Computed values

- tetragonal Ti5Ni3 (No. 123), (110) slab, slab thickness = 8.4 Å: DFT (LDA) work function 3.93 eV
- orthorhombic Ca2CdBi2 (No. 36): DFT-r2SCAN hole mass (harmonic mean over directions) 0.103 m_e
- rhombohedral In3ScO6 (No. 148): DFT-r2SCAN volume 12.9 Å³ per atom
- hexagonal RbLuO2 (No. 194), neutral missing oxygen atom (VO), 32-atom supercell, referenced to the pure elements: DFT-HSE06 (remark: doubtful: it includes the strain energy of another functional's geometry) defect formation energy 6.76 eV
- TiMo5N6 (I4/mmm): DFT-r2SCAN density of states within about 0.4 eV of the Fermi level 0.314 states/eV per atom, energy of mixing from MoN and TiN in the Pm-3m structure -37.66 meV/atom
- orthorhombic MgPb2SSe2 (No. 44): DFT-r2SCAN lattice constant a 4.091 Å, lattice constant b 5.957 Å, lattice constant c 12.61 Å, density 6.794 g/cm³, mean distance to the nearest neighbour 2.834 Å, shortest distance between two atoms 2.651 Å
- monoclinic Rb2HOBr (No. 11), (010) slab, slab thickness = 11.0 Å: DFT-PBEsol surface energy 0.23 J/m²
- tetragonal ordered Cd0.2Zn0.8Te (No. 82): DFT-PBEsol hole mass (harmonic mean over directions) 0.175 m_e, shear modulus (Hill average) 21.66 GPa, Young's modulus (Hill average) 56.53 GPa, elastic constant C11 72.16 GPa, elastic constant C12 33.47 GPa
- suredaite (PbSnS3), (010) slab, slab thickness = 7.8 Å: HISS electron affinity 3.54 eV
- ZrTi2SiO8 (Cmmm), neutral Si-on-Zr antisite, 48-atom cell, from the pure elements: MACE-MPA-0+D3(BJ) (machine-learned potential) defect formation energy 2.26 eV
- orthorhombic La2AgCu (No. 31): PET-MAD-S 1.6 (machine-learned potential) (remark: doubtful: it relaxed to a cell whose proportions differ from the given one's by over 8%) volume 26.6 Å³ per atom
- tetragonal Ca2MnPd7P3 (No. 119), neutral missing palladium atom (VPd) (site 1 of 4), simulation box of 26 atoms: DFT-PBEsol mean outward shift of the defect site's first shell of neighbours -0.036 Å, largest shift of a host atom 0.088 Å